Computed values

With LAK + Landauer transport, we obtain for F solute at the fcc Cu Σ3 (111)[1-10] STGB (coherent twin) (occupying Cu lattice sites, 6.02 solutes per nm²) (remark: the same calculation in r2SCAN missed its lab check on pure metals' clean boundaries; the solute hardly binds there; the solute's site lies off the boundary plane; may not be converged) a specific resistance added to the clean boundary's of 1.22 fΩ m², a specific resistance of 1.25 fΩ m², a mean electron reflection probability of 58.2 % and a Landauer conductance per area of 0.4663 ×10¹⁵ S/m².
Calculations on Ti at the (11-21)[1-100] symmetric tilt grain boundary in hcp Ru (occupying Ru lattice sites, 1.19 solutes per nm²) with LAK + Landauer transport (remark: the same calculation in r2SCAN missed its lab check on pure metals' clean boundaries; may not be converged) yield a specific resistance added to the clean boundary's of 0.064 fΩ m², a specific resistance of 0.461 fΩ m², a mean electron reflection probability of 42.0 % and a Landauer conductance per area of 0.9103 ×10¹⁵ S/m².
With PBEsol + Landauer transport, we obtain for S at the Σ7 (321) symmetric tilt boundary with a [-111] tilt axis in bcc molybdenum (interstitially segregated, 2.69 solute atoms per square nanometre) (remark: the same calculation in r2SCAN missed its lab check on pure metals' clean boundaries; may not be converged) a specific resistance added to the clean boundary's of 0.239 fΩ m², a specific resistance of 0.977 fΩ m², a mean electron reflection probability of 54.6 % and a Landauer conductance per area of 0.5588 ×10¹⁵ S/m².
Calculations on Co substituting for Al at the Σ5 (310)[001] symmetric tilt grain boundary in CsCl-type RuAl (3.55 solute atoms per nm²) with PBEsol + Landauer transport (remark: the same calculation in r2SCAN missed its lab check on pure metals' clean boundaries; what a magnetic solute adds depends strongly on the functional; may not be converged) yield a specific resistance added to the clean boundary's of 0.12 fΩ m², a specific resistance of 2.37 fΩ m², a mean electron reflection probability of 75.7 % and a Landauer conductance per area of 0.3196 ×10¹⁵ S/m².
Calculations on NiAl (CsCl prototype) with Ni replaced by Zn at the Σ5 [001](310) STGB (3.86 solutes per nm² of boundary) with LAK + Landauer transport (remark: the same calculation in r2SCAN missed its lab check on pure metals' clean boundaries; the solute changed the boundary's structure; may not be converged) yield a specific resistance added to the clean boundary's of 0.197 fΩ m², a specific resistance of 0.792 fΩ m², a mean electron reflection probability of 44.1 % and a Landauer conductance per area of 0.5573 ×10¹⁵ S/m².